Chevrel-type Mo6CdSe8, structure optimized with r2SCAN | r2SCAN with spin–orbit coupling + Boltzmann transport with a constant mean free path (remark: not checked against measurements) | three-axis average of the transverse orbital MR at a field-mean free path product of 100 T nm 1.4 % | three-axis average of the transverse orbital MR at a field-mean free path product of 1000 T nm 52 % | ordinary (orbital) longitudinal magnetoresistance averaged over three axes at a field–mean-free-path product of 100 T nm 0.74 % | ordinary (orbital) longitudinal magnetoresistance averaged over three axes at a field–mean-free-path product of 1000 T nm 23 %
Cr3Si-type PtMo3, structure optimized with r2SCAN | LAK + Boltzmann transport with a constant mean free path (remark: not checked against measurements; the lattice has imaginary phonons at 295 K in one or more functionals) | three-axis average of the transverse orbital MR at a field-mean free path product of 100 T nm 4.2 % | three-axis average of the transverse orbital MR at a field-mean free path product of 1000 T nm 69 % | ordinary (orbital) longitudinal magnetoresistance averaged over three axes at a field–mean-free-path product of 100 T nm 1.6 % | ordinary (orbital) longitudinal magnetoresistance averaged over three axes at a field–mean-free-path product of 1000 T nm 21 %
Pt3Sc2Si2 (space group Pbam, #55), r²SCAN meta-GGA geometry, axes labelled b, a, c from longest to shortest | HSE06 + Boltzmann transport with a constant mean free path (remark: not checked against measurements) | three-axis average of the transverse orbital MR at a field-mean free path product of 100 T nm 1.1 % | three-axis average of the transverse orbital MR at a field-mean free path product of 1000 T nm 54 % | ordinary (orbital) longitudinal magnetoresistance averaged over three axes at a field–mean-free-path product of 100 T nm 0.26 % | ordinary (orbital) longitudinal magnetoresistance averaged over three axes at a field–mean-free-path product of 1000 T nm 9.0 %
Ag (space group Fm-3m), r2SCAN structure | r2SCAN + Boltzmann transport with a constant mean free path (remark: not checked against measurements) | three-axis average of the transverse orbital MR at a field-mean free path product of 100 T nm 0.042 % | three-axis average of the transverse orbital MR at a field-mean free path product of 1000 T nm 2.1 % | ordinary (orbital) longitudinal magnetoresistance averaged over three axes at a field–mean-free-path product of 100 T nm 0.082 % | ordinary (orbital) longitudinal magnetoresistance averaged over three axes at a field–mean-free-path product of 1000 T nm 4.2 %
Bi2Tl (space group P6/mmm, #191), structure optimized with r2SCAN | r2SCAN with spin–orbit coupling + Boltzmann transport with a constant mean free path (remark: not checked against measurements; without dispersion, so weakly bound layers or chains may lie too far apart; the lattice has imaginary phonons at 295 K in one or more functionals) | three-axis average of the transverse orbital MR at a field-mean free path product of 100 T nm 1.0 % | three-axis average of the transverse orbital MR at a field-mean free path product of 1000 T nm 31 % | ordinary (orbital) longitudinal magnetoresistance averaged over three axes at a field–mean-free-path product of 100 T nm 0.30 % | ordinary (orbital) longitudinal magnetoresistance averaged over three axes at a field–mean-free-path product of 1000 T nm 8.0 %
SnAuCa (space group Imm2, #44), relaxed using the r2SCAN functional, a the shortest axis and c the longest | r2SCAN + Boltzmann transport with a constant mean free path (remark: not checked against measurements) | three-axis average of the transverse orbital MR at a field-mean free path product of 100 T nm 1.1 % | three-axis average of the transverse orbital MR at a field-mean free path product of 1000 T nm 33 % | ordinary (orbital) longitudinal magnetoresistance averaged over three axes at a field–mean-free-path product of 100 T nm 0.32 % | ordinary (orbital) longitudinal magnetoresistance averaged over three axes at a field–mean-free-path product of 1000 T nm 6.0 %
C14 Laves phase Ag2K, structure optimized with r2SCAN | LAK + Boltzmann transport with a constant mean free path (remark: not checked against measurements) | three-axis average of the transverse orbital MR at a field-mean free path product of 100 T nm 1.0 % | three-axis average of the transverse orbital MR at a field-mean free path product of 1000 T nm 34 % | ordinary (orbital) longitudinal magnetoresistance averaged over three axes at a field–mean-free-path product of 100 T nm 0.30 % | ordinary (orbital) longitudinal magnetoresistance averaged over three axes at a field–mean-free-path product of 1000 T nm 8.4 %
PdHf2 (space group Fd-3m, #227), structure optimized with r2SCAN | r2SCAN with spin–orbit coupling + Boltzmann transport with a constant mean free path (remark: not checked against measurements; it has a gap, or nearly one, in some functional, so may be no metal) | three-axis average of the transverse orbital MR at a field-mean free path product of 100 T nm 1.4 % | three-axis average of the transverse orbital MR at a field-mean free path product of 1000 T nm 50 % | ordinary (orbital) longitudinal magnetoresistance averaged over three axes at a field–mean-free-path product of 100 T nm 0.51 % | ordinary (orbital) longitudinal magnetoresistance averaged over three axes at a field–mean-free-path product of 1000 T nm 8.7 %